We ran HSE06 on an O vacancy in a stack of monoclinic HfO2(010) between TiN(001) electrodes (6.9 Å from the electrode's outer plane at interface 2, in the monoclinic HfO2, at a site bonded to 4 Hf, 9.4×10¹³ per cm²) (remark: one site in one model; not checked against measurements) and found that its formation energy at the Fermi energy of the electrode, using the O2 molecule as the chemical potential reference is 6.39 eV, its scavenging energy to move this site's O into the electrode (negative if favourable), on an inner site of the electrode's N, which is pushed towards the interface or into it is 6.76 eV, its reaction energy for O scavenging from this site by an existing N vacancy in the electrode (negative = exothermic) is 2.38 eV and its energy to move O from this site to the nearer interface (negative if favorable) is 0.60 eV.
When Al on Hf's site in a stack of orthorhombic Hf0.5Zr0.5O2 between TiN(111) electrodes with 5.6 more O per nm² (7.8 Å from the electrode's outer plane at interface 1, in the orthorhombic Hf0.5Zr0.5O2, at a site bonded to 7 O, 6.3×10¹³ per cm²) is calculated with r2SCAN (remark: one site in one model; not checked against measurements), the formation energy at the Fermi level of the electrode, with fcc Al and hcp Hf as reservoirs is 1.10 eV.
We ran HSE06 on an nitrogen vacancy in a TiN(001)/a-Al2O3/TiN(001) electrode stack (within the electrode, d = 4.2 Å from interface 1, site with 6 Ti bonds, 8.6×10¹³ cm^-2) (remark: one site in one model; not checked against measurements) and found that its formation energy at the Fermi energy of the electrode, using the N2 molecule as the chemical potential reference is 2.52 eV.
When Cl substituting for O in amorphous Al2O3 sandwiched between Mo(110) electrodes (3-fold Al-coordinated site in a-Al2O3, 9.0 Å from the electrode's outermost plane at interface 2, 8.9×10¹³ cm⁻²) is calculated with r2SCAN (remark: one site in one model; the defect moves or rebonds away from this site; includes a wider rearrangement of the stack; a lone defect's would differ; not checked against measurements), the E_form (E_F = electrode Fermi level, μ referenced to molecular Cl2 and O2) is 3.64 eV.